HSE06 + SOC run on MgCdZn2S4 (I-42m), holes finished: thermoelectric power at 900 K and a carrier density of 1e+18 cm⁻³ = 766 uV/K, thermoelectric power at 900 K and a carrier density of 1e+19 cm⁻³ = 568 uV/K, thermoelectric power at 900 K and a carrier density of 1e+20 cm⁻³ = 371 uV/K, thermoelectric power at 900 K and a carrier density of 1e+21 cm⁻³ = 185 uV/K
r²SCAN run on CdO (cadmium oxide) (P63/mmc) finished: single-axis rms displacement u_rms (Cd, 298 K) = 0.096 Å, single-axis rms displacement u_rms (O, 298 K) = 0.100 Å
r²SCAN run on In2AlF9 (indium aluminum fluoride) (P321) finished: band center of the strongest IR absorption = 598 cm^-1, integrated intensity of the strongest infrared absorption band = 1616 km/mol, total infrared intensity = 3630 km/mol, ω_LO,max = 721 cm^-1
r²SCAN+U run on BaFe2(P2O7)2 (P-1) (remark: without LO-TO splitting) finished: maximum zone-center phonon frequency (no LO-TO splitting) = 1220 cm^-1
r²SCAN+U run on NbVO4 (niobium vanadium oxide) (P2/c), T = 300 K finished: median MFP of heat-carrying phonons = 32 nm, median v_g (heat carriers) = 3.6 km/s, median τ_ph (heat carriers) = 7.6 ps
r²SCAN run on YCoC (yttrium cobalt carbide) (P42/mmc) finished: arithmetic mean of the phonon frequencies = 316 cm^-1, θ_D (from mean phonon frequency) = 606 K, largest phonon DOS gap = 248 cm^-1, E_ZPE = 58.8 meV/atom, constant-volume specific heat capacity at 298 K = 0.375 J/g·K
r²SCAN run on LuYO3 (lutetium yttrium oxide) (P63/mmc) finished: V/N = 14.6 A^3/atom
r²SCAN run on Ba2RuH6 (barium ruthenium hydride) (Fm-3m) finished: calculated smallest direct band-gap energy E_g,dir = 2.39 eV